Computed values

Compound; Space group; Case; Theory; Remark; Result
SnP; I4mm; (110) surface, 10.8 Å film; PBEsol+D3; doubtful; mean density of states in a window of roughly ±0.2 eV centred on EF 0.481 states/eV per atom
TaRu2Al; P4/mmm; (110) surface, 4.4 Å film; r2SCAN meta-GGA; -; mean density of states in a window of roughly ±0.2 eV centred on EF 0.859 states/eV per atom
NaYBi; I4/mmm; (100) surface, 9.6 Å film; DFT (PBEsol); -; mean density of states in a window of roughly ±0.2 eV centred on EF 0.816 states/eV per atom
rhombohedral Be2Co4GaGe(11-20) surface; R-3m, No. 166; 3.8 Å thin film; DFT (PBE); -; mean density of states in a window of roughly ±0.2 eV centred on EF 1.539 states/eV per atom
Ti2PbBiO6; R3; -; DFT-LDA; -; mean density of states in a window of roughly ±0.2 eV centred on EF 0.341 states/eV per atom
tetragonal ZrGeSb(100) surface; P4/nmm, No. 129; 9.5 Å thin film; DFT (PBEsol); doubtful; mean density of states in a window of roughly ±0.2 eV centred on EF 0.575 states/eV per atom
orthorhombic chromium diantimonide(001) surface; Pnnm, No. 58; 7.9 Å thin film; DFT (PBE); -; "mean density of states in a window of roughly ±0.2 eV centred on EF 0.571 states/eV per atom; spin polarization near the Fermi level 38.68 %; maximum site-projected spin moment 3.912 μ_B"
titanium disilicide; -; (001) slab, thickness ≈ 11 Å, Hf substituted for the outermost Ti; DFT (PBEsol); -; mean density of states in a window of roughly ±0.2 eV centred on EF 0.461 states/eV per atom
WMoB4; R3m; (11-20) surface, 4.5 Å film; DFT (PBE); -; mean density of states in a window of roughly ±0.2 eV centred on EF 0.251 states/eV per atom
IrPd2NiGe2; P-4m2; -; DFT-LDA; -; mean density of states in a window of roughly ±0.2 eV centred on EF 0.400 states/eV per atom
CuGaO2; R3m; sheet, 2 layers; DFT-LDA; -; mean density of states in a window of roughly ±0.2 eV centred on EF 0.364 states/eV per atom
D022 TaPd3(100) surface; -; 3.9 Å thin film; DFT-LDA; -; mean density of states in a window of roughly ±0.2 eV centred on EF 1.168 states/eV per atom
breithauptite (nickel monoantimonide); -; (10-10) surface plane, 13.7 Å thin film; DFT (PBE); -; mean density of states in a window of roughly ±0.2 eV centred on EF 0.640 states/eV per atom
monoclinic Hf3S4(001) surface; C2/m, No. 12; 16.9 Å thin film; DFT (PBEsol); -; mean density of states in a window of roughly ±0.2 eV centred on EF 0.484 states/eV per atom
Ti5VC6; C2/m; (010) surface, 13.6 Å film; r2SCAN meta-GGA; -; mean density of states in a window of roughly ±0.2 eV centred on EF 0.276 states/eV per atom
Mo3Al; Immm; (010) surface, 4.4 Å film; DFT-LDA; -; mean density of states in a window of roughly ±0.2 eV centred on EF 1.168 states/eV per atom
Td-tungsten(IV) telluride; -; 2D slab, number of layers: 3; PBE+rVV10L; -; mean density of states in a window of roughly ±0.2 eV centred on EF 0.213 states/eV per atom
hexagonal LaNiZn(10-10) surface; P-62m, No. 189; 6.2 Å thin film; r2SCAN+rVV10; -; mean density of states in a window of roughly ±0.2 eV centred on EF 0.858 states/eV per atom
Heusler Ru2TiSn(110) surface; -; 8.8 Å thin film; DFT (PBEsol); doubtful; mean density of states in a window of roughly ±0.2 eV centred on EF 0.580 states/eV per atom
YFeNiSi2; I-4m2; (100) surface, 3.8 Å film; RPBE; doubtful; mean density of states in a window of roughly ±0.2 eV centred on EF 0.859 states/eV per atom
fcc elemental magnesium(311) surface; -; 5.4 Å thin film; r2SCAN+D4; doubtful; mean density of states in a window of roughly ±0.2 eV centred on EF 0.679 states/eV per atom
trigonal Pt2Se3Te; P3m1, No. 156; 2D slab, number of layers: 3; DFT (PBE); -; mean density of states in a window of roughly ±0.2 eV centred on EF 0.259 states/eV per atom
CoFe; Cmmm; (010) surface, 10.1 Å film; DFT (PBE); -; "mean density of states in a window of roughly ±0.2 eV centred on EF 0.911 states/eV per atom; spin polarization near the Fermi level -68.98 %; maximum site-projected spin moment 2.838 μ_B"
orthorhombic NbVP2; Imm2, No. 44; -; DFT (PBE); doubtful; mean density of states in a window of roughly ±0.2 eV centred on EF 0.237 states/eV per atom
rhombohedral silver indium ditelluride; R3m, No. 160; -; DFT (PBE); -; mean density of states in a window of roughly ±0.2 eV centred on EF 0.195 states/eV per atom
monoclinic ZrMoSe2Te2; Cm, No. 8; 2D slab, number of layers: 2; DFT-LDA; -; mean density of states in a window of roughly ±0.2 eV centred on EF 0.498 states/eV per atom
hcp Cu; P63/mmc; (11-20) surface, 6.4 Å film; DFT (PBEsol); -; mean density of states in a window of roughly ±0.2 eV centred on EF 0.315 states/eV per atom
monoclinic NbWS2Te2; Cm, No. 8; -; rev-vdW-DF2; -; mean density of states in a window of roughly ±0.2 eV centred on EF 0.730 states/eV per atom
orthorhombic IrNi2Cu(110) surface; Pmmm, No. 47; 8.5 Å thin film; optB86b-vdW; -; "mean density of states in a window of roughly ±0.2 eV centred on EF 1.556 states/eV per atom; spin polarization near the Fermi level -18.43 %; maximum site-projected spin moment 0.374 μ_B"
TiNbO4; I-4m2; -; DFT (PBEsol); -; "mean density of states in a window of roughly ±0.2 eV centred on EF 0.606 states/eV per atom; spin polarization near the Fermi level 68.05 %; maximum site-projected spin moment 0.442 μ_B"
monoclinic HfZrSi2(100) surface; P2_1/m, No. 11; 10.6 Å thin film; r2SCAN meta-GGA; -; mean density of states in a window of roughly ±0.2 eV centred on EF 0.475 states/eV per atom
fcc elemental ruthenium(111) surface; -; 11.0 Å thin film; DFT (PBEsol); -; mean density of states in a window of roughly ±0.2 eV centred on EF 1.277 states/eV per atom